Compound	Space group	Case	Theory	Remark	Result
Ti diffusion along the Σ7(321)[-111] STGB in fcc Al	-	-	r²SCAN	this method missed its lab check	energy of the substitutional Ti above the most stable state of Ti there 0.00 eV; energy of the Ti interstitial or interstitialcy above the most stable state of Ti there 0.34 eV
amorphous oxide of In and Zn in the atomic ratio 1:1	-	O atom (neighbours Zn at 1.97 Å (which has 4 O), In at 2.09 Å (4 O), In at 2.16 Å (6 O), Zn at 2.23 Å (4 O); 2.84 Å from the defect) at an O vacancy (charge 0; the missing O was bonded to 3 In; nearest metals In at 2.0 Å, In at 2.3 Å, In at 2.6 Å, Zn at 3.2 Å and Zn at 3.3 Å), broadened by 1 eV, energy scale aligned to the experimental peak of ZnO	LAK with a full core hole on r2SCAN geometries	not checked against measurements; a learned potential made the glass; it may ionize in a larger cell	peak cross-section of the O K-edge absorption (1st of 4 peaks) 0.98 Mb; peak cross-section of the O K-edge absorption (2nd of 4 peaks) 0.55 Mb; peak cross-section of the O K-edge absorption (3rd of 4 peaks) 0.47 Mb; peak cross-section of the O K-edge absorption (4th of 4 peaks) 0.39 Mb
2H-aluminium nitride	-	hafnium incorporated on the aluminum sublattice, spin magnetic moments of 0 and 1 μB in charge states +1 and 0, respectively	HSE06	such values missed their lab check	relaxation energy (charge +1, from the geometry of charge 0) 1.05 eV; Huang Rhys factor (charge +1, from the geometry of charge 0) 23; effective phonon energy (charge +1, along the +1/0 configuration coordinate) 40 meV; relaxation energy (charge 0, from the geometry of charge +1) 0.74 eV; Huang Rhys factor (charge 0, from the geometry of charge +1) 16; effective phonon energy (charge 0, along the +1/0 configuration coordinate) 37 meV
the reaction Rh(MeCp)(chd)* → Rh(chd)* + (MeCp)* on Rh(111) precovered with 7.6 O per nm²	-	1.57 nm² cell, chd: 1,3-cyclohexadiene	RPBE//rev-vdW-DF2	includes a transfer of charge that depends on the cell, and is probably overstated; the layer has a lower arrangement that the search missed; the search may have missed a lower arrangement of the layer	activation barrier from the adsorbed reactant 1.80 eV
tetragonal Os2Al3	#139	free-standing 2.83 nm thick (001) film, [010] transport at 300 K, 20 atomic layers, two Al-terminated surfaces with an as-cut outer Al–Os interlayer distance of 1.26 Å	r²SCAN	not checked against measurements	ballistic conductance per width (Fermi level shifted by -0.2 eV) 25.5 G₀/nm; ballistic conductance per width (Fermi level shifted by -0.1 eV) 21.5 G₀/nm; ballistic conductance per width (Fermi level shifted by +0.1 eV) 17.2 G₀/nm; ballistic conductance per width (Fermi level shifted by +0.2 eV) 15.7 G₀/nm
amorphous In-Ga-Zn oxide (In:Ga:Zn = 2:3:1)	-	Ga atom (bonded to 4 O; 2.57 Å from the defect) at an O vacancy holding two H (charge +2; as one H on metal and a hydroxyl; the missing O was bonded to 2 In and 1 Ga; nearest metals Ga at 1.8 Å, In at 2.1 Å, In at 2.5 Å, Ga at 2.9 Å and Zn at 3.1 Å)	r²SCAN	such values missed their lab check; a learned potential made the glass	quadrupole coupling C_Q of ⁷¹Ga -10.6 MHz; field-gradient asymmetry η 0.86
MeCpH adsorbed on Si-terminated ZrSi2(021) (axes c < a < b)	-	MeCpH: 1-methylcyclopentadiene	RPBE//rev-vdW-DF2	the same calculation in rev-vdW-DF2 missed its lab check	adsorption energy (negative if bound) -0.06 eV; formation energy (against CH4(g) and H2(g)) 7.07 eV
H loss from Si3H8* to give SiH3SiH2SiH2* and H* on the Si-terminated (112) facet of tetragonal-phase WSi2 already carrying 8.0 Cl adatoms per nm²	-	surface cell area 1.24 nm²	rev-vdW-DF2	this method missed its lab check on clean surfaces' barriers; the layer has a lower arrangement that the search missed; the surface itself rearranges; counts from the reactant's rearranged layer; the top may be too high, as its layer is in a higher form than the reactant's; may include a further rebuilding of the surface; it binds differently on the clean surface	energy of the transition state less that on the clean surface, both relative to the gas 0.51 eV
amorphous indium gallium zinc oxide with an atomic ratio of In:Ga:Zn = 3:1:1	-	Ga atom (bonded to 4 O; to 5 O without the defect; 2.44 Å from the defect) at interstitial H (charge -1; as H on metal; nearest metals In at 1.7 Å, Ga at 2.4 Å, Ga at 2.9 Å, In at 2.9 Å and In at 3.2 Å)	r²SCAN	such values missed their lab check; a learned potential made the glass; usually not the lowest form at this charge	quadrupole coupling C_Q of ⁷¹Ga 29.1 MHz; field-gradient asymmetry η 0.39
AlH(CH3) adsorbed on Al-terminated γ-TiAl(110) precovered with 17.5 Al per nm²	-	surface cell area 1.37 nm²	rev-vdW-DF2	this method missed its lab check on clean surfaces	formation energy (against Al(s) and CH4(g)) 0.19 eV; change in adsorption energy from the clean surface (positive if weaker) 0.49 eV
N on O's site with added H near the interface of amorphous Al2O3 on ZnO(11-20)	-	2.3 Å into the ZnO from interface 1	r²SCAN	one site in one model; shallow levels aren't counted; the passivant doesn't stay bonded at the defect	stable charge with the Fermi level at the VBM of ZnO 1 e; stable charge with the Fermi level at the CBM of ZnO 0.00 e
H-covered 4H-SiC(11-20)	-	reaction NH3(g) + H* → NH2* + H2(g) (exchange with a surface group; the two bonds swap partners) at a surface Si atom, 1.07 nm² cell	RPBE//r2SCAN+rVV10	not checked against measurements	adsorption energy before reaction (negative if bound) 0.04 eV; reaction energy (from the separated reactants to the separated products) -0.03 eV; reaction energy (from the separated reactants to the adsorbed products, before desorption) -0.01 eV; desorption energy of the gaseous product -0.02 eV
amorphous indium gallium zinc oxide with an atomic ratio of In:Ga:Zn = 3:2:1	-	In atom (bonded to 5 O; to 6 O without the defect; 2.77 Å from the defect) at an O vacancy holding two H (charge 0; as two H on metals; the missing O was bonded to 2 In, 1 Ga and 1 Zn; nearest metals Zn at 1.7 Å, Ga at 2.0 Å, In at 2.8 Å, In at 2.8 Å and In at 3.2 Å)	LAK on r2SCAN geometries	such values missed their lab check, which had only other elements; a learned potential made the glass; includes a lasting rearrangement of the glass; the sign means little, as η is near 1	quadrupole coupling C_Q of ¹¹⁵In 200 MHz
clean GaN(10-10)	-	surface Ga atom (bonded to 3 N, and to C of the adsorbate; 0.1 Å above the adsorbate-free surface's top heavy atom; one of 2 alike) beside reacted AlEt3 (split into C2H5Al (on Ga and N) and 2 × C2H5 (on Ga)), surface concentration Γ = 1.01 nm⁻²	PBEsol ΔSCF on r2SCAN+rVV10 geometries	its lab check passed, but had no case like this; its calibration, in a metal, may not carry over; other products may be lower	core-level Ga 2p3/2 binding energy (from the vacuum level of the adsorbate-free surface, calibrated to one measured line) 1121.46 eV
otherwise bare GaP(110) surface	-	reaction AsH2* → AsH* + H* (decomposition of an adsorbed fragment; the group's H moves to a surface P atom that is three or more bonds from its site, and its As atom bonds to a surface P atom that is three or more bonds from its site) at two bonded surface atoms (Ga-AsH2 and P-H), 1.25 nm² supercell	HSE06-D3(BJ)//r2SCAN+rVV10	its k-points omit Γ, so the gap may be too wide	theoretical gap of the thin slab with its surface states (before the step) 2.37 eV; highest occupied level of the slab (before the step, relative to vacuum) -6.03 eV; lowest unoccupied level of the slab (before the step, relative to vacuum) -3.66 eV; theoretical gap of the thin slab with its surface states (with the products adsorbed) 0.66 eV
gaseous Mn(OH)(Me-amd)⁺	-	quintet, cation of: (N,N'-dimethylacetamidinato)(hydroxo)manganese	PBE0-D3(BJ)//ωB97X-D3(BJ)	-	electronic energy of the septet relative to the quintet 0.35 eV
hydroxylated (0001) surface of α-Al2O3 with a bridging OH density of 15.3 nm⁻²	-	surface O atom (bonded to 2 Al, and to Hf of the adsorbate; level with the adsorbate-free surface's top heavy atom; O-Al 1.82 to 1.97 Å, O-adsorbate Hf 1.90 Å) beside the adsorbed product of the step O-H* + O-HfCl3* → (O)2HfCl2* + HCl (earlier: HfCl4 binds at O-H and loses Cl as HCl), surface concentration Γ = 0.73 nm⁻²	r2SCAN ΔSCF on r2SCAN+rVV10 geometries	its lab check passed, but had no case like this; the product may have lower forms	core-level O 1s binding energy (from the vacuum level of the adsorbate-free surface, calibrated to one measured line) 534.59 eV; core-level O 1s binding-energy shift (relative to the substrate's own line) 0.35 eV; initial-state part of the O 1s shift (relative to the substrate's own line) 0.50 eV; final-state (screening) part of the O 1s shift (relative to the substrate's own line) -0.15 eV
reaction 5 MoO2Cl2(g) + 3 SiCl4(g) + 21 H2(g) → Mo5Si3(s) + 22 HCl(g) + 10 H2O(g)	-	-	ωB97M(2) with measured sublimation enthalpies and rev-vdW-DF2's formation energy of the solid	the same calculation in ωB97M-V missed its lab check	reaction enthalpy at 298 K 4.75 eV
zinc-blende cadmium(II) telluride	#216	interstitial hydrogen atom neighboring indium incorporated on the cadmium sublattice, charge 0, atom: Te with 1 In at 2.83 Å and 3 Cd at 2.86 to 2.87 Å, 2.8 Å from the defect	r²SCAN	-	Bader charge of Te (ground state) -0.60 e; change in the Bader charge of Te (from the perfect crystal) 0.00 e
La atom occupying an Zr site in amorphous Cu50Zr50	-	avg. over sites	r²SCAN	a learned potential made the glass	Bader charge of La 0.82 e; Bader volume of La 22.1 Å³; magnetic moment of La 0 μB; distance from La to its nearest atom 2.86 Å
clean bixbyite Y2O3(111) surface	-	etch step CH2F2(g) → CH2F (on 1 O and 1 Y) + F (on 3 Y) (CH2F2 breaking its C-F bond), 1.94 nm² surface cell	r2SCAN+rVV10	-	change in the cell's outward dipole (with the products adsorbed, from the surface before the step) 0.11 e Å
tetragonal strontium titanium oxide	-	ruthenium incorporated on the titanium sublattice, spin magnetic moments of 2 and 1 μB in charge states 0 and -1, respectively	HSE06 + one-dimensional multiphonon theory	the carrier changes its orbital on the way; depends on the cell's size; may include a distortion of the host itself; from an extrapolated curve; such values missed their lab check badly, and real capture can be far faster	direct multiphonon capture cross-section at 300 K (electron capture at charge 0) 5e-15 cm²; direct multiphonon capture cross-section at 150 K (electron capture at charge 0) 7e-15 cm²; direct multiphonon capture cross-section at 450 K (electron capture at charge 0) 4.1e-15 cm²; direct multiphonon capture coefficient at 300 K (electron capture at charge 0) 5.8e-08 cm³/s; activation energy of the capture cross-section near 300 K (electron capture at charge 0) -0.01 eV
aqueous complexation reaction [Si(C2O4)2(OH)2]²⁻ + C2H2O4 = [Si(C2O4)3]²⁻ + 2 H2O	-	ligand, in any protonation state: oxalate	ωB97M-V/SMD//B3LYP-D4 with 12 explicit outer waters	not checked against measurements, and ωB97M-V/SMD's mean absolute error on binding constants is 2.5 log units	log10 of the equilibrium constant at 25 °C 2.5; standard Gibbs energy of reaction at 25 °C -14.2 kJ/mol
m-hafnium dioxide	-	titanium incorporated on the hafnium sublattice neighboring sulfur incorporated on the oxygen sublattice, charge -1, spin 1/2, on the O site with 3 Hf at a mean 2.08 Å, about C1 symmetry, nucleus: O with 3 Hf at 2.04 to 2.12 Å, 2.97 Å from the atom with the most spin	HSE06	-	isotropic ¹⁷O hyperfine coupling a -6.39 MHz; axial ¹⁷O hyperfine coupling b (A∥ = a + 2b) -1.49 MHz; quadrupole coupling eQVzz/h of ¹⁷O 2.61 MHz; field-gradient asymmetry η 0.08; net spin on the atom (in its Voronoi cell) 0.012 electrons; net s spin on the atom (in its PAW sphere) 0.001 electrons